DFT (LDA) run on monoclinic Zr2TiMoS8 in P2/m, monoclinic, +1% uniaxial strain along [100] finished: density of states within about 0.4 eV of the Fermi level = 0.408 states/eV per atom